First-principles data

| Formula | System | Theory | Remark | Result |
|---|---|---|---|---|
| amorphous InGaZnO4 | O atom (bonded to 1 In, 1 Ga and 2 Zn; 3.02 Å from the defect) at an O vacancy holding one H (charge +1; as H on metal; the missing O was bonded to 2 In and 1 Zn; nearest metals In at 2.1 Å, In at 2.1 Å, Zn at 2.3 Å, Ga at 2.9 Å and Zn at 3.1 Å) | r²SCAN | not checked against measurements; a learned potential made the glass; the structure isn't a minimum in HSE06; without the cell's charged background, about 0.2 eV higher per unit of positive charge; with the core hole its sign may differ | O 1s binding energy shift without final-state effects, relative to the O average in the defect-free film -0.08 eV; initial-state chemical shift of the O 1s XPS binding energy from the same atom's defect-free value -0.03 eV |
| amorphous In-Ga-Zn oxide (In:Ga:Zn = 1:1:2) | O atom (bonded to 2 In and 1 Ga; 3.74 Å from the defect) at interstitial H (charge -1; as H on metal; nearest metals Zn at 1.7 Å, Zn at 1.8 Å, Ga at 2.2 Å, Zn at 2.9 Å and Zn at 3.1 Å) | r²SCAN | not checked against measurements; a learned potential made the glass; usually not the lowest form at this charge; includes a lasting rearrangement of the glass; without the cell's charged background, about 0.2 eV higher per unit of positive charge; with the core hole its sign may differ | O 1s binding energy shift without final-state effects, relative to the O average in the defect-free film 0.20 eV; initial-state chemical shift of the O 1s XPS binding energy from the same atom's defect-free value -0.03 eV |
| amorphous indium gallium zinc oxide with an atomic ratio of In:Ga:Zn = 3:1:2 | O atom (bonded to 2 In and 1 Ga; to 1 In, 1 Ga and 1 Zn without the defect; 3.98 Å from the defect) at an O vacancy holding one H (charge -1; as H on metal; the missing O was bonded to 1 In, 1 Ga and 2 Zn; nearest metals Zn at 1.9 Å, Ga at 1.9 Å, Zn at 2.4 Å, In at 3.2 Å and Ga at 3.4 Å) | r²SCAN | not checked against measurements; a learned potential made the glass; it may ionize in a larger cell; metals trap two of the electrons, and in HSE06 such forms are almost never as stable as charge +1; without the cell's charged background, about 0.2 eV higher per unit of positive charge; with the core hole its sign may differ | O 1s binding energy shift without final-state effects, relative to the O average in the defect-free film -0.11 eV; initial-state chemical shift of the O 1s XPS binding energy from the same atom's defect-free value 0.04 eV |
| non-crystalline In-Ga oxide of metal composition In:Ga = 3:1 | O atom (bonded to 3 In and 1 Ga; 2.76 Å from the defect) at an O vacancy (charge 0; the missing O was bonded to 3 In and 1 Ga; nearest metals Ga at 1.6 Å, In at 1.9 Å, In at 2.4 Å, In at 2.5 Å and In at 3.7 Å) | r²SCAN | not checked against measurements; a learned potential made the glass; with the core hole its sign may differ | O 1s binding energy shift without final-state effects, relative to the O average in the defect-free film 0.20 eV; initial-state chemical shift of the O 1s XPS binding energy from the same atom's defect-free value -0.01 eV |
| non-crystalline In-Ga oxide of metal composition In:Ga = 2:1 | O atom (neighbours Ga at 1.90 Å (which has 5 O), In at 2.03 Å (4 O), In at 2.04 Å (5 O)), quenched structure 1, no defects | r²SCAN | not checked against measurements; a learned potential made the glass | O 1s binding energy shift without final-state effects, relative to the O average in the defect-free film -0.13 eV |
| amorphous Ga-Zn oxide (Ga:Zn = 1:1) | O atom (of a hydroxyl; neighbours Ga at 1.86 Å (which has 4 O), Zn at 2.14 Å (5 O); H at 0.979 Å; 0.98 Å from the defect) at interstitial H (charge -1; as a hydroxyl; nearest metals Ga at 2.3 Å, Zn at 2.5 Å, Zn at 2.8 Å, Zn at 2.9 Å and Zn at 3.0 Å) | r²SCAN | not checked against measurements; a learned potential made the glass; metals trap two of the electrons, and in HSE06 such forms are almost never as stable as charge +1; includes a lasting rearrangement of the glass; without the cell's charged background, about 0.2 eV higher per unit of positive charge; with the core hole its sign may differ | O 1s binding energy shift without final-state effects, relative to the O average in the defect-free film 0.32 eV; initial-state chemical shift of the O 1s XPS binding energy from the same atom's defect-free value 0.39 eV |
| amorphous indium gallium zinc oxide with an atomic ratio of In:Ga:Zn = 5:1:3 | O atom (bonded to 4 In; 2.93 Å from the defect) at an O vacancy holding one H (charge +1; as H on metal; the missing O was bonded to 3 In and 1 Zn; nearest metals In at 2.0 Å, In at 2.2 Å, Zn at 2.2 Å, In at 2.7 Å and In at 3.5 Å) | r²SCAN | not checked against measurements; a learned potential made the glass; without the cell's charged background, about 0.2 eV higher per unit of positive charge; with the core hole its sign may differ | O 1s binding energy shift without final-state effects, relative to the O average in the defect-free film 0.17 eV; initial-state chemical shift of the O 1s XPS binding energy from the same atom's defect-free value 0.04 eV |
| non-crystalline In-Ga oxide of metal composition In:Ga = 1:2 | O atom (neighbours Ga at 1.83 Å (which has 4 O), In at 2.08 Å (5 O), In at 2.08 Å (4 O); 2.09 Å from the defect) at an O vacancy holding one H (charge +1; as H on metal; the missing O was bonded to 4 In; nearest metals In at 2.1 Å, In at 2.2 Å, In at 2.3 Å, Ga at 3.3 Å and In at 3.6 Å) | r²SCAN | not checked against measurements; a learned potential made the glass; without the cell's charged background, about 0.2 eV higher per unit of positive charge; with the core hole its sign may differ | O 1s binding energy shift without final-state effects, relative to the O average in the defect-free film -0.02 eV; initial-state chemical shift of the O 1s XPS binding energy from the same atom's defect-free value 0.36 eV |